compound & space group & system & method & remark & result \\
\hline
ordered W$_{0.5}$Mo$_{0.5}$O$_3$ & P4cc & (110)-plane biaxial strain: -2% & DFT-PBEsol & - & energy relative to the unstrained cell 8.392 meV/atom; mean in-plane stress, positive in tension -5.516 GPa \\
Ag$_3$CuAl$_8$ & C222 & (001)-plane biaxial strain: +1.6% & DFT-PBE & doubtful & energy relative to the unstrained cell 3.805 meV/atom \\
Fe$_2$Co & Fmmm & (010)-plane biaxial strain: +1.5% & PET-OMat-S (machine-learned potential) & - & energy relative to the unstrained cell 5.114 meV/atom; mean in-plane stress, positive in tension 4.612 GPa \\
Sr$_2$ZrRuO$_6$ & P4/mmm & uniaxial [001] strain of -1.5% & SevenNet-l3i5 (machine-learned potential) & - & energy relative to the unstrained cell 2.499 meV/atom; uniaxial stress, positive in tension -3.924 GPa \\
LiCuIn$_2$Te$_4$ & I$\bar{4}$ & (001) plane strained biaxially by +3%, remaining dimensions unchanged & PET-MAD-S 1.6 (machine-learned potential) & - & energy relative to the unstrained cell 12.26 meV/atom; mean in-plane stress, positive in tension 1.948 GPa \\
InGa$_2$N$_3$ & I$\bar{4}$m2 & (001)-plane biaxial strain: -1% & GFN1-xTB (tight binding) & - & energy relative to the unstrained cell 1.092 meV/atom; mean in-plane stress, positive in tension -1.275 GPa \\
brookite titanium(IV) oxide & Pbca & uniaxial [001] strain of -2% & PET-OMAD-S (machine-learned potential) & - & energy relative to the unstrained cell 2.602 meV/atom; uniaxial stress, positive in tension -3.941 GPa \\
SnSi$_5$Ge$_6$ & Pmm2 & uniaxial [010] strain of -1.5% & DFT (LDA) & - & energy relative to the unstrained cell 2.263 meV/atom; uniaxial stress, positive in tension -2.265 GPa \\
Na$_2$SrV$_4$O$_{12}$ & P4/nbm & uniaxial [110] strain of -1.5% & MACE-MPA-0 (machine-learned potential) & - & energy relative to the unstrained cell 0.611 meV/atom; uniaxial stress, positive in tension -0.841 GPa \\
SiO$_2$ (silicon(IV) oxide) & P6$_2$22 & (10$\bar{1}$0)-plane biaxial strain: +1% & DFT-PBE & - & energy relative to the unstrained cell 1.711 meV/atom; mean in-plane stress, positive in tension 2.091 GPa \\
Sc$_2$YInO$_6$ & R3 & (0001)-plane biaxial strain: +0.5% & PET-OMAD-S (machine-learned potential) & - & energy relative to the unstrained cell 0.562 meV/atom; mean in-plane stress, positive in tension 1.499 GPa \\
SnSi4C5 & P3m1 & +1.5% biaxial strain in the (0001) plane, other dimensions held & MACE-MPA-0 (machine-learned potential) & - & energy relative to the unstrained cell 7.500 meV/atom; mean in-plane stress, positive in tension 6.613 GPa \\
BaAg$_2$TiSe$_4$ & I222 & (010)-plane biaxial strain: -2% & PET-MAD-S 1.6 (machine-learned potential) & - & energy relative to the unstrained cell 3.650 meV/atom; mean in-plane stress, positive in tension -1.109 GPa \\
RuFe3C4 & R3 & -1.5% biaxial strain in the (11-20) plane & AM05 & doubtful: it includes the strain energy of another functional's geometry & energy relative to the unstrained cell 6.697 meV/atom \\
PbSnSSe & Pmm2 & +4.5% [010]/[100] shear strain & DFT-r2SCAN & - & energy relative to the unstrained cell 2.853 meV/atom; shear stress 0.731 GPa \\
CdHgSTe & P3m1 & (0001)-plane biaxial strain: -0.8% & DFT-PBEsol & - & energy relative to the unstrained cell 1.024 meV/atom; mean in-plane stress, positive in tension -0.627 GPa \\
Al4ZrC4 & P-3m1 & -1% uniaxial strain along [1-100] & PET-MAD-S 1.6 (machine-learned potential) & - & energy relative to the unstrained cell 1.154 meV/atom; uniaxial stress, positive in tension -3.106 GPa \\
L12 Cu3Ag & Pm-3m & -2% biaxial strain in the (001) plane & EAM (force field) & - & energy relative to the unstrained cell 4.794 meV/atom; mean in-plane stress, positive in tension -3.047 GPa \\
MnCoPtNi & Pmmm & (001)-plane biaxial strain: +1.5% & SevenNet-0 (machine-learned potential) & - & energy relative to the unstrained cell 1.726 meV/atom; mean in-plane stress, positive in tension 1.388 GPa \\
chalcopyrite In$_{0.5}$Ga$_{0.5}$P & I$\bar{4}$2d & (001)-plane biaxial strain: -3% & GFN1-xTB (tight binding) & - & energy relative to the unstrained cell 14.16 meV/atom; mean in-plane stress, positive in tension -3.236 GPa \\
alpha-MoSi2 & I4/mmm & +1% biaxial strain in the (110) plane & CHGNet 0.3.0 (machine-learned potential) & - & energy relative to the unstrained cell 1.648 meV/atom; mean in-plane stress, positive in tension 2.092 GPa \\
GeSi5N8 & R-3m & +2.4% biaxial strain in the (0001) plane & GFN1-xTB (tight binding) & - & energy relative to the unstrained cell 16.97 meV/atom; mean in-plane stress, positive in tension 11.78 GPa \\
Fe$_4$Co$_3$Pt & P4/mmm & (100)-plane biaxial strain: +1% & EAM (force field) & - & energy relative to the unstrained cell 1.238 meV/atom; mean in-plane stress, positive in tension 1.751 GPa \\
WS$_2$ (tungsten(IV) sulfide) & - & sheet, both in-plane lattice constants changed by -0.5% & PET-MAD-S 1.6+D3(BJ) (machine-learned potential) & - & energy relative to the unstrained cell 0.917 meV/atom; mean in-plane stress, positive in tension -1.009 N/m \\